compound  case  functional  remark  segregation energy from the same defect in bulk RuAl (negative if bound) [eV]
diffusion of the Al self-interstitial along the coincidence interface of RuAl(110) with N-terminated TiN(111)  matched at 13:21 surface cells, rotated by 11.3°, TiN strained by 1.7% and -1.2%  r²SCAN  this method missed its lab check; an idealized interface; the defect's lowest form includes an antisite, and might come apart  -2.54